Calculations on tin at the hafnium position (10-fold site) in Hf3Te2 [I4/mmm] (1 in 15) with optB88-vdW yield a density of states within about 0.4 eV of the Fermi level of 0.534 states/eV per atom.
With r2SCAN, we obtain for a (11-20)-oriented surface of Sn2Pb3S2Se3 [R3m] (4.2 Å film) a surface energy of 0.2 J/m2.
Calculations on a (001)-oriented surface of CaLiAs [Pnma] (11.8 Å film) with HSE06 yield a calculated smallest direct gap of 1.256 eV.
With AM05, we obtain for a neutral sulfur-on-selenium antisite defect (6-fold site) in HfCu2SSe2 [P-1] (24-atom cell, from the pure elements) (remark: doubtful: it includes the strain energy of another functional's geometry) a defect formation energy of 0.0 eV.
Calculations on Co4FeMn5 [P4/mmm] with PBEsol+DMFT yield a largest lasting moment of a d shell in the paramagnet of 3.250 μB and a largest instantaneous moment of a d shell of 3.478 μB.
Calculations on P substituting for S (site 2 of 3) in MoVS3Se [Pmm2] (1 in 12) with optB88-vdW yield a density of states within about 0.4 eV of the Fermi level of 0.450 states/eV per atom.
Calculations on Cs2CeI3Br3 [P1] with SOGGA (remark: doubtful) yield a hole mass (harmonic mean over directions) of 1.338 m_e.
With HSE06, we obtain for a (110)-oriented surface of InFeHf2 [P4/mmm] (6.4 Å film) (remark: doubtful: it includes the strain energy of another functional's geometry) a surface energy of 1.7 J/m2.
Calculations on a (100)-oriented surface of Zn3Sr [Pmmn] (8.6 Å film) with HSE06 (remark: doubtful: it includes the strain energy of another functional's geometry) yield a surface energy of 0.8 J/m2.
With r2SCAN+D3(BJ)-ATM, we obtain for a (001)-oriented surface of RuCs4O4 [I4/m] (8.8 Å film) (remark: not the ground state) a calculated band gap of 0.7 eV.
Calculations on a (100)-oriented surface of AlGaAu2Ca [P4/nmm] (4.3 Å film) with PBEsol yield a work function of 3.8 eV.
Calculations on a neutral O vacancy (site 2 of 2) in BaSrW2O8 [I-4m2] (36-atom cell) with SCAN+rVV10 yield a calculated gap between filled and empty levels of 2.351 eV.
With PBEsol, we obtain for Sr2NiF6 [P-3m1] an energy of formation of -3.1 eV/atom.
With HSE06, we obtain for Hg3Se2Te [Cc] (remark: doubtful: it includes the strain energy of another functional's geometry) an energy of formation of -0.3 eV/atom.
Calculations on gold at the silver position (site 1 of 2) in Ag4Pt3 [R3] (1 in 16) with WC yield a density of states within about 0.4 eV of the Fermi level of 0.677 states/eV per atom.
With PBEsol, we obtain for OsBeSi [I4mm] an energy of formation of -0.5 eV/atom.
With vdW-DF, we obtain for a (110)-oriented surface of NbVO4 [C2/m] (11.0 Å film) an electron affinity of 4.5 eV.
Calculations on a (110)-oriented surface of chalcopyrite CdSiSb2 (9.0 Å film) with WC (remark: doubtful: it includes the strain energy of another functional's geometry) yield a surface energy of 0.5 J/m2.
With AM05, we obtain for gallium at the boron position in tetragonal NaBH4 [P42/nmc] (1 in 8) (remark: doubtful: it includes the strain energy of another functional's geometry) a substitution energy of 1.6 eV.
Calculations on a (100)-oriented surface of Rb4CsBr5 [Immm] (9.8 Å film) with PBEsol yield a calculated smallest direct gap of 3.832 eV.
Calculations on a (010)-oriented surface of AlWO4 [P21/c] (6.8 Å film) with HSE06 yield a calculated band gap of 0.0 eV.
Calculations on Ti4Al7Ge [P-1] (close pair) with r2SCAN yield a density of states within about 0.4 eV of the Fermi level of 0.475 states/eV per atom and an interaction energy of the pair (negative for attraction) of 0.215 eV.
With r2SCAN, we obtain for CuFrF3 [I4/mcm] a volume of 17 Å³/atom.
Calculations on a (010)-oriented surface of PdPtSi [Amm2] (14.9 Å film) with r2SCAN yield a density of states within about 0.2 eV of the Fermi level of 0.248 states/eV per atom.
Calculations on a neutral oxygen interstitial in AlInSc4N6 [P2/m] (24-atom cell) with PBEsol yield a calculated widest gap near the Fermi level of 0.799 eV and a calculated gap between filled and empty levels of 0.799 eV.
Calculations on Ni2NbTiSi4 [P4mm] with PBEsol yield a density of states within about 0.4 eV of the Fermi level of 0.642 states/eV per atom.
With LDA, we obtain for Mo2TiSiC4 [P3m1] a density of states within about 0.4 eV of the Fermi level of 0.308 states/eV per atom.
Calculations on a (11-20)-oriented surface of GaCuPdLa [R3m] (6.5 Å film) with HSE12s yield a density of states within about 0.2 eV of the Fermi level of 0.528 states/eV per atom.
With PBEsol, we obtain for pyroxene CoSrGe2O6 a bulk modulus of 108 GPa.
Calculations on a (010)-oriented film of Sn5In (about 14 Å thick ({110} on the underlying tetragonal axes), with Pb for the outermost Sn) with AM05 yield a work function of 3.3 eV.
With mBJ, we obtain for AlYO3 [Imma] a mean electron mass of 0.89 m_e.
With HSEsol, we obtain for a neutral C vacancy in Ti2NbCN2 [I4/mmm] (30-atom cell) a density of states within about 0.4 eV of the Fermi level of 0.315 states/eV per atom.